First-principles data

At the r2SCAN+rVV10 level, tricarbonyl(trimethylenemethane)ruthenium adsorbed on a full inhibitor layer of ethanol (bound by EtOH → C2H5O* + ½ H2; 5.7 per nm²) on Ru (0001), bare (A = 1.57 nm² per cell) (remark: it binds more strongly between the inhibitors) shows a shortest O–H distance between the molecule and an inhibitor (O in the molecule, H in the inhibitor) of 2.62 angstrom, a height of the precursor's Ru relative to the undisturbed layer's topmost non-H atom of 2.7 angstrom and a net Bader charge on the adsorbed molecule of -0.02 e.

At the r2SCAN + T-matrix and Boltzmann transport level, the oxygen monovacancy (V_O) in monoclinic HfO2 (3-fold O site, neutral charge state, orientationally averaged) (remark: this method missed its lab check; the host's anharmonic force constants fit less well than usual; a lower structure may have been missed; this charge state may not be the stable one) shows a critical defect concentration for a 10% drop in κL at 300 K of 8e+19 cm^-3.

At the rev-vdW-DF2//r2SCAN+rVV10 level, SiMe3Cl adsorbed on α-cristobalite SiO2(101) with 4.9 Si-CH3 per nm² (non-dissociative adsorption, θ = 0.61 nm⁻²) (remark: not checked against measurements) shows an electronic adsorption energy ΔE_ads, exothermic negative of -0.31 eV.

According to r2SCAN ΔSCF, a Zn atom (with a share of the trapped electrons; neighbours O at 1.97, 2.04 and 2.16 Å; nearest metal Ga at 2.49 Å; 1.88 Å from the defect) at an O vacancy (charge 0; the missing O was bonded to 1 In, 1 Ga and 2 Zn; nearest metals Ga at 1.6 Å, Zn at 1.9 Å, Zn at 2.5 Å, In at 2.5 Å and Ga at 3.5 Å) in a-InGaZnO4 cooled at a rate of 3 × 10¹² K/s (remark: not checked against measurements; a learned potential made the glass) has a Zn 2p core-level shift (CLS) from the mean Zn binding energy in the pristine film of -0.41 eV.

According to LDA on r2SCAN+rVV10 geometries, a T-phase (P42/nmc) ZrO2 (100) film with 8 layers of metal ions and vacuum on both sides (orientation given for a 3.6 × 3.6 × 5.2 Å bulk cell, top and bottom each with 1 × (O exchanged for 2 Cl) per 37 Å²) (remark: not checked against measurements) has a surface energy σ (mean of both faces, relative to the crystal and free HCl and H2O at 0 K) of 0.6 J m⁻², a total energy referenced to the monoclinic (P21/c) bulk crystal and isolated HCl and H2O at T = 0 K of 226.8 meV per cation, an E(parent bulk) − E(monoclinic P21/c bulk) of 54.7 meV per cation and an absolute vacuum-level difference between the two surfaces of 0.02 eV.